{"compound": "cubic Fe13Ge3", "space_group": "Pm-3m, cubic", "system": "-1.5% axial strain in the [110] direction", "method": "DFT (r2SCAN)", "atomic volume [A^3/atom]": 12.0}
{"compound": "tetragonal CaZr2Mo", "space_group": "P4/mmm, tetragonal", "method": "DFT (PBEsol)", "atomic volume [A^3/atom]": 24.1}